Mg2CuAu4 (I4/mmm) by DFT (r2SCAN) → cell volume per atom 18 Å3/atom
Ba2Ca4P2SbAs (I4mm) by DFT (r2SCAN) → formation energy per atom -1.2 eV/atom
InP (indium(III) phosphide) by CAM-B3LYP → calculated direct band gap 3.750 eV; vs lab value: band gap = 1.35 eV (300 K)
Pt1 Ti4 Zn1 (Cmmm) by DFT (PBEsol) → formation energy per atom -0.4 eV/atom
Al1 As2 Ga2 P1 (I-4m2), -0.8% (001) biaxial strain by DFT (PBEsol) → E(ε) − E(0) 1.154 meV/atom, mean in-plane stress σ∥ (positive = tensile) -0.986 GPa
ordered Sn0.25Ge0.125Si0.625 (P-42m), uniaxial [110] strain of +3% by DFT (r2SCAN) → lattice constant a 5.818 Å, c 5.715 Å, density 3.869 g/cm^3, mean nearest-neighbor separation 2.454 Å, distance from tin to the closest atom in its first coordination shell 2.567 Å, first-shell Sn bond distance (max.) 2.586 Å
ordered Ga0.875Al0.125Te (P3m1), keeping the Ga7AlSe8 lattice by rVV10 (remark: without LO-TO splitting) → highest-frequency Γ mode without LO–TO splitting 429 cm⁻¹
As4 Hg2 Si1 Sn1 (I-4) by PET-MAD-S 1.6 (machine-learned potential) → lowest Γ-point phonon frequency excluding acoustic modes (imaginary reported as negative) 32.36 cm⁻¹